{"formula": "(21-30)-oriented NiAs-type PtSn surface", "xc": "DFT-r2SCAN", "γ_surf [J m-2]": 1.12}
{"formula": "(0001)-oriented LaNaTe₂ surface", "sg": "R-3m", "xc": "r2SCAN+rVV10", "γ_surf [J m-2]": 0.42}
{"formula": "LiIrAl2", "sg": "Fm-3m", "case": "(331) surface", "xc": "DFT-r2SCAN", "γ_surf [J m-2]": 1.49}
{"formula": "Lu2OsAl3", "sg": "P63/mmc", "case": "(11-20) surface", "xc": "DFT-r2SCAN", "γ_surf [J m-2]": 1.65}
{"formula": "(001)-oriented MgO₄W surface", "sg": "P-1", "xc": "DFT-r2SCAN", "γ_surf [J m-2]": 0.56}
{"formula": "(001)-oriented Ca₂O₇Ta₂ surface", "sg": "P2₁", "xc": "DFT-r2SCAN", "γ_surf [J m-2]": 0.57}
{"formula": "(110)-oriented G-phase Al₁₆Co₇Ti₆ surface", "xc": "DFT-r2SCAN", "γ_surf [J m-2]": 2.03}
{"formula": "(11-2)-oriented Ac₂HfMgS₆ surface", "sg": "P2₁/c", "xc": "r2SCAN+rVV10", "γ_surf [J m-2]": 0.85}